| Crystal | System | Theory | Remark | Bader charge of Xe (ground state) [e] | Bader charge of Xe (with the core hole, counting its charge) [e] | Adsorbate's gain of Bader electrons with the core hole (which overstates the charge transfer) |
|---|---|---|---|---|---|---|
| hydroxylated monoclinic HfO₂(001) surface (7.6 bridging OH/nm²) | Xe atom (no bond to the surface) of reacted XeF2 (split into Xe (with no bond to the surface) and 2 × F (on Hf)), coverage 0.95 per nm² | r2SCAN on r2SCAN+rVV10 geometries | other products may be lower | 0.01 | 0.96 | 0.08 |